DFT results

## Cl5FRb2Re [I4mm, No. 107], neutral Rb vacancy defect, 36-atom cell, from the pure elements
GGA-PBEsol results
remark: doubtful: the cell's symmetry or starting geometry may have kept it from a lower structure
formation enthalpy: 3.6 eV

## La2Mn3ZnGe4 [P-4m2], neutral Ge vacancy (next to 1 Ge and 4 Mn), 30-atom cell, from the pure elements
GGA-PBEsol results
formation enthalpy: 3.4 eV

## Pt2NiAgCu8 [P2/m], neutral C interstitial, 24-atom cell, from the pure elements
mBEEF results
remark: doubtful: it includes the strain energy of another functional's geometry
formation enthalpy: 1.5 eV

## AsLi3 [P6_3/mmc, No. 194], neutral Li interstitial, 24-atom cell, As-rich
r²SCAN results
formation enthalpy: 2.1 eV

## Hf3N8Nb2Zr3 [C2/m, No. 12], neutral N vacancy defect (site 3 of 4), 48-atom cell, from the pure elements
HSE results
remark: doubtful: it includes the strain energy of another functional's geometry
formation enthalpy: 3.4 eV

## C2NOZr4 [R-3m, No. 166], neutral interstitial H, 32-atom cell, from the pure elements
LDA results
remark: doubtful: it includes the strain energy of another functional's geometry
formation enthalpy: 0.3 eV

## Sc3MoN4 [P2/c], neutral Sc vacancy (site 2 of 3), 32-atom cell, from the pure elements
r²SCAN results
formation enthalpy: 5.4 eV

## InPd2Zn [P4/mmm, No. 123], neutral In vacancy defect, 32-atom cell, from the pure elements
r²SCAN results
formation enthalpy: 1.1 eV

## CaMg4Rh [Pmma], neutral Mg-on-Rh antisite, 24-atom cell, from the pure elements
optB86b-vdW results
remark: doubtful: it includes the strain energy of another functional's geometry
formation enthalpy: 2.0 eV

## Mg6YAg4 [P-6m2], neutral Mg vacancy (13-fold site), 33-atom cell, from the pure elements
LDA results
remark: doubtful
formation enthalpy: 1.5 eV

## AlGa3Mg2O8 [C2/m, No. 12], neutral Mg vacancy defect, 28-atom cell, from the pure elements
HSE results
remark: doubtful: it includes the strain energy of another functional's geometry
formation enthalpy: 9.8 eV

## LaNbSi3 [P6_3/mmc, No. 194], neutral Nb vacancy defect, 30-atom cell, from the pure elements
HSE results
remark: doubtful: it includes the strain energy of another functional's geometry
formation enthalpy: 3.6 eV

## Rb2Zn3O4 [C2/c], neutral Rb vacancy, 36-atom cell, from the pure elements
HSE results
remark: doubtful: it includes the strain energy of another functional's geometry
formation enthalpy: 3.4 eV

## Al2HfO9Sr3 [P-3m1, No. 164], neutral Sr vacancy defect (site 2 of 2), 45-atom cell, from the pure elements
HSE results
remark: doubtful: it includes the strain energy of another functional's geometry
formation enthalpy: 10.6 eV

## La2Cu3Ga [Fmmm], neutral La-on-Cu antisite (site 1 of 2), 36-atom cell, from the pure elements
SevenNet-0 (machine-learned potential) results
formation enthalpy: 0.7 eV

## Nb2PtS8Ti [P3m1, No. 156], neutral Pt on the S site (site 5 of 8), 36-atom cell, from the pure elements
PET-OMAD-S (machine-learned potential) results
remark: doubtful: it includes the strain energy of another functional's geometry
formation enthalpy: 2.3 eV

## Pd4Sc5Zn [P4/mmm, No. 123], neutral Sc on the Zn site, 40-atom cell, from the pure elements
r²SCAN results
formation enthalpy: 1.8 eV

## F5NaNbORb2 [I4mm, No. 107], neutral F vacancy defect (2-fold site), 30-atom cell, from the pure elements
r²SCAN results
formation enthalpy: 7.0 eV

## CaO6Pb2Pt [Cmmm, No. 65], neutral Pb vacancy defect, 30-atom cell, from the pure elements
vdW-DF2 results
remark: doubtful: it includes the strain energy of another functional's geometry
formation enthalpy: 5.0 eV

## Sc2Ir5B2Si [P4/mbm], neutral Sc vacancy, 40-atom cell, from the pure elements
GGA-PBEsol results
formation enthalpy: 4.2 eV

## K3O9PbTa2 [P-3m1, No. 164], neutral Ta interstitial, 30-atom cell, from the pure elements
LDA results
remark: doubtful: it includes the strain energy of another functional's geometry
formation enthalpy: -6.1 eV

## CdMgTe2 [C2/m, No. 12], neutral Cd on the Te site (next to 4 Cd and 2 Mg), 48-atom cell, from the pure elements
PET-OMat-S (machine-learned potential) results
formation enthalpy: 1.0 eV

## In2Ir3Zr2 [R-3m, No. 166], neutral Zr vacancy defect, 28-atom cell, from the pure elements
vdW-DF3-opt1 results
remark: doubtful: it includes the strain energy of another functional's geometry
formation enthalpy: 4.0 eV

## AuCa2Ga4Pd3 [P-4m2, No. 115], neutral Pd on the Ga site (site 3 of 3), 30-atom cell, from the pure elements
GGA-PBEsol results
formation enthalpy: 0.8 eV

## C3Nb2Zr2 [R3m, No. 160], neutral C interstitial, 28-atom cell, from the pure elements
GGA-PBEsol results
formation enthalpy: -2.2 eV

## Cu7Zn [Fm-3m, No. 225], neutral Zn vacancy defect, 32-atom cell, Cu-rich
r2SCAN+D3(BJ)-ATM results
formation enthalpy: 1.2 eV

## PtRh2Ru [I-4m2, No. 119], neutral Pt on the Ru site, 32-atom cell, from the pure elements
r²SCAN results
formation enthalpy: -0.2 eV

## Ca2Pd3Zn [R-3m, No. 166], neutral Zn vacancy defect, 24-atom cell, from the pure elements
rMS-RPBEl results
formation enthalpy: 1.9 eV

## C5HfNb3W [R3m, No. 160], neutral Hf on the Nb site (site 1 of 3), 40-atom cell, from the pure elements
GGA-PBEsol results
formation enthalpy: -1.0 eV

## Bi2Ca3Pd4 [C2/m, No. 12], neutral Pd vacancy defect (9-fold site), 36-atom cell, from the pure elements
GGA-PBEsol results
formation enthalpy: 0.9 eV

## CHf6N6Zr [R3m, No. 160], neutral N vacancy defect (site 6 of 6), 42-atom cell, from the pure elements
r²SCAN results
remark: doubtful
formation enthalpy: 3.5 eV

## HfK2Li2Se4 [C2/m, No. 12], neutral Se vacancy defect (3-fold site), 27-atom cell, from the pure elements
mBEEF results
remark: doubtful: it includes the strain energy of another functional's geometry
formation enthalpy: 3.9 eV